- orthorhombic InAl3P2Sb2 (space group Cmm2): MACE-MPA-0 (machine-learned potential) elastic Debye temperature 306.3 K
- monoclinic AgAuSnO2 (space group C2/c): r²SCAN elastic Debye temperature 191.4 K
- GeTeF6 (space group R-3): PBEsol elastic Debye temperature 302.0 K
- orthorhombic Sr2Cu2SiGe3 (space group Amm2): PBEsol elastic Debye temperature 334.0 K
- InGaAl2BP5 (space group Cm): PET-OMAD-S (machine-learned potential) elastic Debye temperature 453.3 K
- orthorhombic Zr2Ag2Ga3Sn (space group Fmmm): PBEsol elastic Debye temperature 325.5 K
- orthorhombic FePdNi (space group Ama2): EAM (force field) (remark: doubtful: it relaxed to a cell whose proportions differ from the given one's by over 8%) elastic Debye temperature 293.2 K
- orthorhombic InYSe2 (space group Cmme): SevenNet-0 (machine-learned potential) elastic Debye temperature 162.0 K